DFT results

Zn at the Σ19 (331)[1-10] symmetric tilt grain boundary in fcc Cu, substituting on the most compressed Cu site, one solute atom per 1.11 nm²; r2SCAN (remark: this method missed its lab check); segregation energy from substitutional solution in bulk copper (negative when the solute is bound): 0.07 eV